DFT results

Within r²SCAN+rVV10, the (10-10) face of silicon carbide (SiC) (P63/mmc, hexagonal) (5.0 Å thick film) is found to have an electron affinity (EA) of 5.7 eV. Measurements on SiC (4H, P63mc) find an electron affinity of 3.2 eV.
Within HSEsol, the (11-20) face of ordered Cd0.5Hg0.5Te (P3m1, trigonal) (4.6 Å thick film) is found to have an electron affinity (EA) of 3.3 eV.